orthorhombic VCrGe<sub>2</sub> (#38)
functional: DFT-r2SCAN
ΔE<sub>f</sub>: -0.09 eV atom⁻¹

monoclinic NbV<sub>2</sub>O<sub>6</sub> (#7)
functional: r2SCAN+U
ΔE<sub>f</sub>: -2.70 eV atom⁻¹

orthorhombic Gd<sub>3</sub>O<sub>4</sub> (#31)
functional: DFT-r2SCAN
ΔE<sub>f</sub>: -3.46 eV atom⁻¹

Ti2NbAl2 (C2/m)
functional: DFT-r2SCAN
ΔE<sub>f</sub>: -0.37 eV atom⁻¹

rhombohedral (AsF<sub>3</sub>)(BF<sub>3</sub>) (#146)
functional: r2SCAN+rVV10
ΔE<sub>f</sub>: -2.63 eV atom⁻¹

Zr2Zn2Sn (Pmmm)
functional: DFT-r2SCAN
ΔE<sub>f</sub>: -0.41 eV atom⁻¹

monoclinic CrHfO<sub>5</sub> (#4)
functional: r2SCAN+rVV10
ΔE<sub>f</sub>: -2.61 eV atom⁻¹

orthorhombic Ir<sub>2</sub>O<sub>3</sub> (#31)
functional: DFT-r2SCAN
ΔE<sub>f</sub>: -0.77 eV atom⁻¹

MnInAl2 (P4/nmm)
functional: DFT-r2SCAN
ΔE<sub>f</sub>: -0.16 eV atom⁻¹

BaMnCrO6 (P21/c)
functional: r2SCAN+U
ΔE<sub>f</sub>: -2.21 eV atom⁻¹

Ni4CoGeO8 (F-43m)
functional: DFT-HSE06
ΔE<sub>f</sub>: -1.45 eV atom⁻¹

monoclinic BiCoO<sub>3</sub> (#9)
functional: r2SCAN+U
ΔE<sub>f</sub>: -1.22 eV atom⁻¹

triclinic ordered Hg<sub>0.5</sub>Zn<sub>0.5</sub>As<sub>2</sub> (#1)
functional: r2SCAN+rVV10
ΔE<sub>f</sub>: -0.06 eV atom⁻¹

rhombohedral FeAlGe<sub>2</sub> (#166)
functional: DFT-r2SCAN
ΔE<sub>f</sub>: -0.02 eV atom⁻¹

YCu3Sb3 (P4/nmm)
functional: r2SCAN+rVV10
ΔE<sub>f</sub>: -0.37 eV atom⁻¹

orthorhombic WNiCu<sub>2</sub> (#59)
functional: DFT-r2SCAN
ΔE<sub>f</sub>: 0.26 eV atom⁻¹

monoclinic LaMnFeCrN<sub>4</sub> (#9)
functional: DFT-r2SCAN
ΔE<sub>f</sub>: -0.71 eV atom⁻¹

NiAuTe (Cm)
functional: r2SCAN+rVV10
ΔE<sub>f</sub>: -0.09 eV atom⁻¹

Sn2C (I41/amd)
functional: DFT-r2SCAN
ΔE<sub>f</sub>: 0.87 eV atom⁻¹

monoclinic LuIn<sub>3</sub>O<sub>6</sub> (#5), no spin
functional: DFT-r2SCAN
ΔE<sub>f</sub>: -2.34 eV atom⁻¹

triclinic Ba<sub>2</sub>MgAlN<sub>3</sub> (#2)
functional: DFT-r2SCAN
ΔE<sub>f</sub>: -1.00 eV atom⁻¹

trigonal V<sub>6</sub>Sn<sub>2</sub>C (#164)
functional: DFT-PBEsol
ΔE<sub>f</sub>: -0.27 eV atom⁻¹

A15 W<sub>3</sub>Si
functional: DFT-r2SCAN
ΔE<sub>f</sub>: -0.05 eV atom⁻¹

orthorhombic Fe<sub>3</sub>IrCd (#51)
functional: DFT-r2SCAN
ΔE<sub>f</sub>: -0.05 eV atom⁻¹